r²SCAN on HSE06 geometries gives the Mn–Li complex (Mn_Ga–Li_i) in wurtzite GaN (space group P63mc) (charge +1, spin 2, about C1 symmetry, nucleus: Ga with 4 N at 1.89 to 2.01 Å and 1 Li at 2.33 Å, 3.4 Å from the atom with the most spin) a ⁶⁹Ga quadrupole coupling constant of -23.5 MHz and a N↑ − N↓ in the atom's Voronoi cell of 0.011 electrons.